{"formula": "La3Rh9SiB5", "sg": "#189", "case": "spin-orbit: if heavy", "xc": "r²SCAN with the coupling to phonons", "Sommerfeld coefficient γ in r2SCAN, with any correction for spin-orbit coupling [mJ/(mol K²)]": 26.52}
{"formula": "Sc3Zr2Mo4C9", "sg": "#166", "case": "spin-orbit: if heavy", "xc": "r²SCAN with the coupling to phonons", "Sommerfeld coefficient γ in r2SCAN, with any correction for spin-orbit coupling [mJ/(mol K²)]": 40.08}